Computed values

Sr5Ti4O13 in the Ruddlesden-Popper structure ((001) film at +3% biaxial strain, space group Cmc21, the ideal Ruddlesden-Popper cell's axes a ≤ b) was studied in DFT (PBEsol) (remark: the same calculation in r2SCAN+rVV10 missed its lab check; the cell is polar, so this may be a frozen ferroelectric's response; r2SCAN+rVV10 missed a lab check of how strain shifts anatase's soft mode), where its wavenumber of the soft transverse optical phonon polarised along a equals 144 cm⁻¹, its soft-mode frequency along the b axis equals 144 cm⁻¹, its ω_soft (E ∥ c) equals 163 cm⁻¹, its soft-mode share of the a-axis lattice permittivity equals 0.17, its fraction of the b-axis ionic permittivity due to the soft mode equals 0.17 and its soft-mode share of the c-axis lattice permittivity equals 0.15.
TiO2 in its rutile form ((100) film strained 50% of the way to the lattice of WO2, space group C2, the ideal rutile cell's axes) was studied in DFT (PBEsol) (remark: the same calculation in r2SCAN+rVV10 missed its lab check; r2SCAN+rVV10 missed a lab check of how strain shifts anatase's soft mode; undoped rutile TiO2 comes out much too soft), where its wavenumber of the soft transverse optical phonon polarised along a equals 140 cm⁻¹, its soft-mode frequency along the b axis equals 108 cm⁻¹, its ω_soft (E ∥ c) equals 132 cm⁻¹, its soft-mode share of the a-axis lattice permittivity equals 0.89, its fraction of the b-axis ionic permittivity due to the soft mode equals 0.37 and its soft-mode share of the c-axis lattice permittivity equals 0.99.
Within DFT (PBEsol), rutile TiO2 with 1 Si for Ti in 8 formula units ((110) film clamped to the lattice of RuO2, space group P1, the ideal rutile cell's axes a ≤ b) (remark: the same calculation in r2SCAN+rVV10 missed its lab check; for one orientation of the dopants; the cell is polar, so this may be a frozen ferroelectric's response; r2SCAN+rVV10 missed a lab check of how strain shifts anatase's soft mode; undoped rutile TiO2 comes out much too soft) is found to have a wavenumber of the soft transverse optical phonon polarised along a of 72 cm⁻¹, a soft-mode frequency along the b axis of 27 cm⁻¹, an ω_soft (E ∥ c) of 27 cm⁻¹, a soft-mode share of the a-axis lattice permittivity of 0.23, a fraction of the b-axis ionic permittivity due to the soft mode of 0.29 and a soft-mode share of the c-axis lattice permittivity of 0.12.
Be-doped rock-salt MgO (1 Be replacing Mg in 16 formula units) ((001)-oriented film under -2% biaxial strain, monoclinic Cm phase, pseudocubic axes with a ≤ b) was studied in r²SCAN+rVV10 (remark: this method missed its lab check; r2SCAN+rVV10 missed a lab check of how strain shifts anatase's soft mode), where its wavenumber of the soft transverse optical phonon polarised along a equals 418 cm⁻¹, its soft-mode frequency along the b axis equals 418 cm⁻¹, its ω_soft (E ∥ c) equals 354 cm⁻¹, its soft-mode share of the a-axis lattice permittivity equals 0.14, its fraction of the b-axis ionic permittivity due to the soft mode equals 0.14 and its soft-mode share of the c-axis lattice permittivity equals 0.39.
Within r²SCAN+rVV10, anatase TiO2 with 1 Ca for Ti and 2 interstitial H in 8 formula units (lowest arrangement found, stress-free, space group P1, the ideal anatase cell's axes a ≤ b) (remark: this method missed its lab check; the cell is polar, so this may be a frozen ferroelectric's response) is found to have a wavenumber of the soft transverse optical phonon polarised along a of 270 cm⁻¹, a soft-mode frequency along the b axis of 132 cm⁻¹, an ω_soft (E ∥ c) of 268 cm⁻¹, a soft-mode share of the a-axis lattice permittivity of 0.14, a fraction of the b-axis ionic permittivity due to the soft mode of 0.23 and a soft-mode share of the c-axis lattice permittivity of 0.23.
rutile TiO2 with 1 Zn for Ti and 2 F for O in 8 formula units (lowest arrangement found, stress-free, space group C2/m, the ideal rutile cell's axes a ≤ b) was studied in DFT-LDA (remark: the same calculation in r2SCAN+rVV10 missed its lab check; undoped rutile TiO2 comes out much too soft), where its wavenumber of the soft transverse optical phonon polarised along a equals 81 cm⁻¹, its soft-mode frequency along the b axis equals 81 cm⁻¹, its ω_soft (E ∥ c) equals 136 cm⁻¹, its soft-mode share of the a-axis lattice permittivity equals 0.35, its fraction of the b-axis ionic permittivity due to the soft mode equals 0.35 and its soft-mode share of the c-axis lattice permittivity equals 0.17.
(Al, P) co-doped anatase TiO2 (1 Al_Ti + 1 P_Ti in 8 f.u.) (lowest-energy configuration found, zero stress, space group P1, axes of the ideal anatase cell with a ≤ b) was studied in DFT (PBEsol) (remark: the same calculation in r2SCAN+rVV10 missed its lab check; the cell is polar, so this may be a frozen ferroelectric's response), where its wavenumber of the soft transverse optical phonon polarised along a equals 119 cm⁻¹, its soft-mode frequency along the b axis equals 111 cm⁻¹, its ω_soft (E ∥ c) equals 249 cm⁻¹, its soft-mode share of the a-axis lattice permittivity equals 0.10, its fraction of the b-axis ionic permittivity due to the soft mode equals 0.14 and its soft-mode share of the c-axis lattice permittivity equals 0.18.
SrTiO3 (perovskite, 4 f.u.) with Zn-for-Ti substitution (×1) and O vacancy (×1) (zero-stress geometry with Cm symmetry, lowest-energy atomic arrangement found, axes chosen so that apc ≤ bpc ≤ cpc) was studied in r²SCAN+rVV10 (remark: this method missed its lab check; the cell is polar, so this may be a frozen ferroelectric's response; its symmetry isn't settled; omits the quantum motion that keeps real SrTiO3 non-polar), where its wavenumber of the soft transverse optical phonon polarised along a equals 90 cm⁻¹, its soft-mode frequency along the b axis equals 82 cm⁻¹, its ω_soft (E ∥ c) equals 78 cm⁻¹, its soft-mode share of the a-axis lattice permittivity equals 0.24, its fraction of the b-axis ionic permittivity due to the soft mode equals 0.30 and its soft-mode share of the c-axis lattice permittivity equals 0.88.